Calculated properties

Calculations on V₂Ru₃Zn (P4/mmm) with PET-MAD-S 1.6 (machine-learned potential) yield a formation energy from the elements of -0.35 eV/atom.

With r2SCAN+rVV10, we obtain for Ni₃O₄ (Cmmm) (remark: not the ground state; doubtful) a formation energy from the elements of -0.89 eV/atom.

With r2SCAN, we obtain for Y2ZrScSn4 (Cm) a formation energy from the elements of -0.71 eV/atom.

Calculations on K₃ClBr₂ (P3̄m1) with TM yield a formation energy from the elements of -1.98 eV/atom.

With vdW-DF-cx, we obtain for MgZnZr₆O₂ (Fm3̄m) a formation energy from the elements of -1.16 eV/atom.

Calculations on Ga2In3As3Sb2 (Imm2) with PBEsol yield a formation energy from the elements of -0.14 eV/atom.

Calculations on CaTlInBr4 (Cm) with optPBE-vdW yield a formation energy from the elements of -1.61 eV/atom.

Calculations on Al₃NP₂ (Imm2) with PBEsol+D3(BJ) yield a formation energy from the elements of -0.74 eV/atom.

Calculations on Pt₅Ag₃ (R3̄m) with MS0 yield a formation energy from the elements of 0.01 eV/atom.

Calculations on WPt2Ni (I4/mmm) with SevenNet-l3i5 (machine-learned potential) yield a formation energy from the elements of -0.34 eV/atom.

Calculations on Ti₆N (P3̄1m) with MS2 (remark: doubtful: it includes the strain energy of another functional's geometry) yield a formation energy from the elements of -0.59 eV/atom.

With r2SCAN+D3(BJ)-ATM, we obtain for MgZnGeO₄ (Imma) a formation energy from the elements of -2.17 eV/atom.

With vdW-DF2, we obtain for Ta₂CrMn₂Co (C2/m) a formation energy from the elements of -0.20 eV/atom.

Calculations on AuPdAgIn (Pmmm) with MACE-MPA-0 (machine-learned potential) yield a formation energy from the elements of -0.27 eV/atom.

Calculations on CsLiTiF6 (P312) with PBEsol yield a formation energy from the elements of -3.28 eV/atom.

With PET-OMAD-S (machine-learned potential), we obtain for Li2BeSiSe4 (I-4) a formation energy from the elements of -0.86 eV/atom.

Calculations on HgMoN₂ (P6₃mc) with LDA (remark: doubtful: it includes the strain energy of another functional's geometry) yield a formation energy from the elements of -0.25 eV/atom.

With HSE06, we obtain for LaPtGa₂Al (Imm2) (remark: doubtful: it includes the strain energy of another functional's geometry) a formation energy from the elements of -1.00 eV/atom.

Calculations on PbH₂CdO₂Cl₂ (P3m1) with r2SCAN yield a formation energy from the elements of -1.24 eV/atom.

With PBEsol, we obtain for Tl₂At₃ (I4₁/amd) a formation energy from the elements of -0.54 eV/atom.

Calculations on CuNiSb₂ (P3̄m1) with AM05 yield a formation energy from the elements of -0.18 eV/atom.

Calculations on CdZn₃SeTe₂S (Pm) with r2SCAN yield a formation energy from the elements of -0.68 eV/atom.

With r2SCAN, we obtain for Zr8In (I4/mmm) a formation energy from the elements of -0.11 eV/atom.

Calculations on La₂PdIrGa₄ (Amm2) with HSE06 yield a formation energy from the elements of -0.85 eV/atom.

With HSE06, we obtain for TiNbGe (Pmm2) (remark: doubtful: it includes the strain energy of another functional's geometry) a formation energy from the elements of -0.61 eV/atom.

With MACE-MPA-0 (machine-learned potential), we obtain for Mo₂CP (P6₃/mmc) a formation energy from the elements of -0.38 eV/atom.

Calculations on NbMoGe₂Si₂ (Amm2) with AM05 yield a formation energy from the elements of -0.45 eV/atom.

With r2SCAN, we obtain for CsK4CuO2S (P4/mmm) a formation energy from the elements of -1.20 eV/atom.

Calculations on ScInAlN₃ (P3m1) with MS-B86bl yield a formation energy from the elements of -0.76 eV/atom.

With BEEF-vdW, we obtain for LaSc₂InN (P4/mmm) a formation energy from the elements of -0.87 eV/atom.

With LDA, we obtain for Hf8Fe3Ni (P422) a formation energy from the elements of -0.29 eV/atom.

With HSE06, we obtain for TiCu₂ (P6/mmm) a formation energy from the elements of -0.03 eV/atom.